Simulation summary

Mg8SiGe3 (Pm-3m), neutral Ge vacancy, 24-atom cell, from the pure elements
functional: DFT-LDA
remark: doubtful
defect formation enthalpy ΔH_f: 2.50 eV

La3TlC (Pm-3m), neutral La interstitial, 35-atom cell, from the pure elements
functional: WC
remark: doubtful: it includes the strain energy of another functional's geometry
defect formation enthalpy ΔH_f: 1.58 eV

Si1 Sn1 (#25), neutral Si vacancy (site 6 of 6), 24-atom cell, Si-rich
functional: r2SCAN+rVV10
defect formation enthalpy ΔH_f: 3.03 eV

Au13 Pd3 (#38), neutral Au vacancy (site 1 of 7), 32-atom cell, Pd-rich
functional: GGA-PBEsol
defect formation enthalpy ΔH_f: 0.80 eV

IrCu2Al3 (P4/mmm), neutral Al-on-Ir antisite, 24-atom cell, from the pure elements
functional: r²SCAN
defect formation enthalpy ΔH_f: 2.53 eV

La5 S8 Y3 (#166), neutral Y-on-La antisite defect (site 1 of 3), 32-atom cell, from the pure elements
functional: GGA-PBEsol
defect formation enthalpy ΔH_f: 0.06 eV

In2GaP3 (Cm), neutral P vacancy (site 1 of 6), 36-atom cell, from the pure elements
functional: HSE
remark: doubtful: it includes the strain energy of another functional's geometry
defect formation enthalpy ΔH_f: 3.39 eV

Co3 Fe13 (#123), neutral Co vacancy (site 1 of 3), 32-atom cell, Co-rich
functional: GGA-PBEsol
defect formation enthalpy ΔH_f: 2.38 eV

In5GaAs6 (P3m1), neutral In vacancy (site 4 of 5), 36-atom cell, from the pure elements
functional: GGA-PBEsol
remark: doubtful
defect formation enthalpy ΔH_f: 3.02 eV

B2 N1 P1 (#115), neutral P-on-N antisite defect, 64-atom cell, from the pure elements
functional: DFT-LDA
remark: doubtful: it includes the strain energy of another functional's geometry
defect formation enthalpy ΔH_f: 1.70 eV

Bi1 O6 Ru3 (#146), neutral H interstitial defect, 30-atom cell, from the pure elements
functional: OFR2
remark: doubtful: it includes the strain energy of another functional's geometry
defect formation enthalpy ΔH_f: 0.18 eV

Co2 La4 Mg3 (#10), neutral La vacancy (15-fold site), 36-atom cell, from the pure elements
functional: DFT-LDA
remark: doubtful: it includes the strain energy of another functional's geometry
defect formation enthalpy ΔH_f: 2.63 eV

Al1 Cu1 Pt1 Ti1 (#216), neutral Al-on-Pt antisite defect, 32-atom cell, from the pure elements
functional: GGA-PBEsol
defect formation enthalpy ΔH_f: 2.31 eV

Ru2Cl5I (Amm2), neutral Ru vacancy, 32-atom cell, from the pure elements
functional: BEEF-vdW
remark: doubtful: it includes the strain energy of another functional's geometry
defect formation enthalpy ΔH_f: 1.45 eV

Pd3 Te8 (#148), neutral Pd-on-Te antisite defect (4-fold site), 33-atom cell, Pd-rich
functional: r²SCAN
defect formation enthalpy ΔH_f: 0.25 eV

Cd3ZnS3Te (P3m1), neutral Zn-on-Te antisite, 32-atom cell, from the pure elements
functional: r²SCAN
defect formation enthalpy ΔH_f: 2.39 eV

La2Rh4Ge3Si (P-4m2), neutral Ge vacancy (4-fold site), 40-atom cell, from the pure elements
functional: rev-vdW-DF2
remark: doubtful: it includes the strain energy of another functional's geometry
defect formation enthalpy ΔH_f: 0.89 eV

Pb4 S3 Se1 (#42), neutral S-on-Pb antisite defect (next to 5 S and 1 Se), 32-atom cell, from the pure elements
functional: r2SCAN+rVV10
remark: doubtful: it includes the strain energy of another functional's geometry
defect formation enthalpy ΔH_f: 3.13 eV

C1 Ge5 Si5 Sn1 (#25), neutral Si vacancy (site 1 of 5), 48-atom cell, from the pure elements
functional: r2SCAN+SOC
remark: doubtful: it includes the strain energy of another functional's geometry
defect formation enthalpy ΔH_f: 2.64 eV

Hf1 Pt1 Se2 Te2 (#164), neutral Hf vacancy, 24-atom cell, from the pure elements
functional: MACE-MPA-0 (machine-learned potential)
remark: doubtful: it includes the strain energy of another functional's geometry
defect formation enthalpy ΔH_f: 3.96 eV

Mg1 Ni1 Ti1 (#129), neutral Ni-on-Ti antisite defect, 24-atom cell, from the pure elements
functional: r²SCAN
defect formation enthalpy ΔH_f: 0.66 eV

Al2 Cu1 Hf2 Ni3 (#156), neutral Al-on-Ni antisite defect (next to 3 Al, 4 Hf and 4 Ni), 32-atom cell, from the pure elements
functional: HSE
remark: doubtful: it includes the strain energy of another functional's geometry
defect formation enthalpy ΔH_f: 0.62 eV

Co1 Fe1 Si1 (#189), neutral Fe-on-Co antisite defect, 27-atom cell, from the pure elements
functional: HSE
remark: doubtful: it includes the strain energy of another functional's geometry
defect formation enthalpy ΔH_f: 0.34 eV

Ca2 Pt3 Zn1 (#166), neutral H interstitial defect, 24-atom cell, from the pure elements
functional: optB88-vdW
remark: doubtful: it includes the strain energy of another functional's geometry
defect formation enthalpy ΔH_f: 0.30 eV